When adsorbed CH3CHCHC(CH3)O → adsorbed CH3CCHC(CH3)O + adsorbed H on θ-CuAl2(101) with Al/Cu termination is calculated with harmonic transition-state theory on r2SCAN+rVV10//rev-vdW-DF2 (remark: the same calculation in rev-vdW-DF2 missed its lab check on barriers), the log10 of the forward rate coefficient in s⁻¹ at 200 °C is 1.4, the log10 of the forward rate coefficient in s⁻¹ at 300 °C is 3.5, the log10 of the forward rate coefficient in s⁻¹ at 400 °C is 5.0 and the log10 of the probability of reaction per surface impingement from the gas at 300 °C is 0.0.
When the reaction Mo(NH)F4* + H* → Mo(NH)F3* + HF* on Mo/N-terminated β-Mo2N(001) is calculated with harmonic transition-state theory on r2SCAN+rVV10//rev-vdW-DF2 (remark: the same calculation in rev-vdW-DF2 missed its lab check on barriers; only an estimate, as no saddle converged), the log10(kf/s⁻¹) at 200 °C, per site at unit coverages is -8.8, the log10(kf/s⁻¹) at 300 °C, per site at unit coverages is -4.8 and the log10(kf/s⁻¹) at 400 °C, per site at unit coverages is -2.0.
We ran harmonic transition-state theory on RPBE//rev-vdW-DF2 on the SiH4* + I* → SiH3* + HI* step on the (110) facet of tetragonal-phase MoSi2 with Mo/Si termination and found that its log10(kf/s⁻¹) at 200 °C, per site at unit coverages is -3.5, its log10(kf/s⁻¹) at 300 °C, per site at unit coverages is -0.7, its log10(kf/s⁻¹) at 400 °C, per site at unit coverages is 1.3 and its log10 of the reverse rate constant in s⁻¹ at 300 °C, per site at unit coverages is 9.2.
We ran harmonic transition-state theory on RPBE//rev-vdW-DF2 on the reaction ZrI4* + Al* → ZrI3* + AlI* on Al-terminated D023-ZrAl3(110) (remark: the saddle is only one stage's, and another may be higher; DFT didn't follow the whole path) and found that its log10(kf/s⁻¹) at 200 °C, per site at unit coverages is 6.2, its log10(kf/s⁻¹) at 300 °C, per site at unit coverages is 7.4, its log10(kf/s⁻¹) at 400 °C, per site at unit coverages is 8.2 and its log10 of the reverse rate constant in s⁻¹ at 300 °C, per site at unit coverages is 8.8.
We ran harmonic transition-state theory on r2SCAN+rVV10//rev-vdW-DF2 on bond scission in SiH3N(CH3)2* to give N(CH3)2* and SiH3* on Si-terminated NbSi2(10-12) with a pre-existing Cl adlayer of 9.1 atoms per nm² (1.53 nm² cell) (remark: the same calculation in rev-vdW-DF2 missed its lab check on clean surfaces' barriers; the surface itself rearranges; an adsorbed state may be short-lived; the layer has a lower arrangement that the search missed; the layer rearranges into a higher form than its reference, and a lower one may exist; the search may have missed a lower arrangement of the layer; may include a further rebuilding of the surface; may be too fast, as any rise to the separated fragments isn't counted) and found that its log10 of the forward rate coefficient in s⁻¹ at 200 °C is -3.8, its log10 of the forward rate coefficient in s⁻¹ at 300 °C is -1.5 and its log10 of the forward rate coefficient in s⁻¹ at 400 °C is 0.2.
We ran harmonic transition-state theory on optB88-vdW//rev-vdW-DF2 on the H abstraction step Ir(N,N′-dimethylacetamidinate)(CO)2* → Ir(CH3NC(CH3)NCH2)(CO)2* + H* on iridium(111) at an Si precoverage of 7.4 nm⁻² (1.61 nm² cell, Me-amd: N,N'-dimethylacetamidinate) (remark: the same calculation in rev-vdW-DF2 missed its lab check on clean surfaces' barriers; the surface itself rearranges; may be too fast, as any rise to the separated fragments isn't counted) and found that its log10 of the forward rate coefficient in s⁻¹ at 200 °C is 2.2, its log10 of the forward rate coefficient in s⁻¹ at 300 °C is 4.1, its log10 of the forward rate coefficient in s⁻¹ at 400 °C is 5.4 and its log10 of the probability of reaction per surface impingement from the gas at 300 °C is 0.0.
When the reaction Ru(acac)2(CO)2* + O* → Ru(CH3C(O)CHC(CH2)O)(acac)(CO)2* + OH* on Ru(10-15) precovered with 5.9 O per nm² (1.69 nm² cell, acac: acetylacetonate) is calculated with harmonic transition-state theory on rev-vdW-DF2 (remark: this method missed its lab check on clean surfaces' barriers; the layer rearranges into a higher form than its reference, and a lower one may exist; the search may have missed a lower arrangement of the layer; may be too fast, as any rise to the separated fragments isn't counted), the log10(kf/s⁻¹) at 200 °C, per site at unit coverages is -1.9, the log10(kf/s⁻¹) at 300 °C, per site at unit coverages is 0.7 and the log10(kf/s⁻¹) at 400 °C, per site at unit coverages is 2.5.
We ran harmonic transition-state theory on optB88-vdW//rev-vdW-DF2 on the surface reaction Ti(CH3)Cl3_ads → Ti(CH2)Cl3_ads + H_ads on Ti5Si3(0001), Si/Ti termination (remark: the same calculation in rev-vdW-DF2 missed its lab check on barriers; the program warned about an electronic state; it probably has a faster way to split) and found that its log10 of the forward rate coefficient in s⁻¹ at 200 °C is 8.9, its log10 of the forward rate coefficient in s⁻¹ at 300 °C is 9.5, its log10 of the forward rate coefficient in s⁻¹ at 400 °C is 9.9, its log10 of the reverse rate constant in s⁻¹ at 300 °C, per site at unit coverages is -1.8 and its log10 of the probability of reaction per surface impingement from the gas at 300 °C is 0.0.
When the reaction Al(CH3)2Cl* → Al(CH3)2* + Cl* on Al-terminated Al3Ta(110) precovered with 8.6 CH3O per nm² (1.4 nm² cell) is calculated with harmonic transition-state theory on rev-vdW-DF2 (remark: this method missed its lab check on clean surfaces' barriers; an adsorbed state may be short-lived; the layer has a lower arrangement that the search missed; the saddle has no imaginary mode on a rigid slab; the surface itself rearranges; the layer rearranges into a higher form than its reference, and a lower one may exist; may be too fast, as any rise to the separated fragments isn't counted), the log10 of the forward rate coefficient in s⁻¹ at 200 °C is -12.6, the log10 of the forward rate coefficient in s⁻¹ at 300 °C is -8.8 and the log10 of the forward rate coefficient in s⁻¹ at 400 °C is -6.1.
When Mo((CH3)3CN)2(N(CH3)2)2* → Mo((CH3)3CN)2(CH3NCH2)(N(CH3)2)* + H* on Mo(321) at an Al precoverage of 5.4 nm⁻² (1.67 nm² cell) is calculated with harmonic transition-state theory on optB88-vdW//rev-vdW-DF2 (remark: the same calculation in rev-vdW-DF2 missed its lab check on clean surfaces' barriers; may be too fast, as any rise to the separated fragments isn't counted), the log10 of the forward rate coefficient in s⁻¹ at 200 °C is 8.9, the log10 of the forward rate coefficient in s⁻¹ at 300 °C is 9.7, the log10 of the forward rate coefficient in s⁻¹ at 400 °C is 10.3 and the log10 of the probability of reaction per surface impingement from the gas at 300 °C is 0.0.
We ran harmonic transition-state theory on rev-vdW-DF2 on Al(acac)(CH3)* → Al(acac)* + CH3* on the Rh(100) surface (acac: acetylacetonate) (remark: this method missed its lab check on barriers) and found that its log10 of the forward rate coefficient in s⁻¹ at 200 °C is 5.1, its log10 of the forward rate coefficient in s⁻¹ at 300 °C is 6.3, its log10 of the forward rate coefficient in s⁻¹ at 400 °C is 7.2 and its log10 of the reverse rate constant in s⁻¹ at 300 °C, per site at unit coverages is 8.6.
We ran harmonic transition-state theory on RPBE//rev-vdW-DF2 on CH3N(CH3)CH2C(CH3)O* → CH3CCH2N(CH3)CH3* + O* on the Al-terminated NiAl(100) surface and found that its log10 of the forward rate coefficient in s⁻¹ at 200 °C is 5.2, its log10 of the forward rate coefficient in s⁻¹ at 300 °C is 6.7, its log10 of the forward rate coefficient in s⁻¹ at 400 °C is 7.7, its log10 of the reverse rate constant in s⁻¹ at 300 °C, per site at unit coverages is -3.3 and its log10 of the probability of reaction per surface impingement from the gas at 300 °C is 0.0.